First-principles data

* Nb4NiInC2 [P-6m2]: HISS calculated Eg 0.00 eV
* Mg₄PtPdGe₂ (112̄0) [P6̄m2], thickness t = 10.9 Å: PET-MAD-S 1.6 (machine-learned potential) surface energy per unit area 1.00 J/m²